Simulation summary

Q: What does r2SCAN meta-GGA give for an O atom (bonded to 4 Zn; to 5 Zn without the defect; 3.47 Å from the defect) at an O vacancy (charge +2; the missing O was bonded to 1 In, 1 Ga and 1 Zn; nearest metals Ga at 1.8 Å, Zn at 1.8 Å, In at 2.2 Å, Zn at 2.8 Å and Zn at 3.3 Å) in amorphous InGaZnO4 of low density (5.53 g/cm³) (remark: such values missed their lab check; a learned potential made the glass)?
A: The quadrupole coupling C_Q of ¹⁷O is 3.40 MHz and the field-gradient asymmetry η is 0.36.